Calculations on hexagonal SbVS<sub>4</sub> (space group P-6m2, no. 187) (spin polarization neglected) with PBE+D3(BJ) yield a total energy referenced to the ferromagnetically initialised calculation of 38.34 meV per V atom.

Calculations on h-boron nitride (space group P6<sub>3</sub>/mmc, no. 194) (under biaxial strain of -3% in the (0001) plane) with rev-vdW-DF2 yield an E<sub>strain</sub> of 58.98 meV per atom and a mean in-plane stress σ<sub>∥</sub> (positive = tensile) of -37.52 GPa.

With GGA-PBE, we obtain for monoclinic Nb<sub>3</sub>W<sub>4</sub> intermetallic (space group Cm, no. 8) a calculated band gap of 0.00 eV.

With MACE-MPA-0 (machine-learned potential), we obtain for hexagonal CdIn<sub>2</sub>SiO<sub>6</sub> (space group P-6m2, no. 187) a formation enthalpy of -1.67 eV per atom.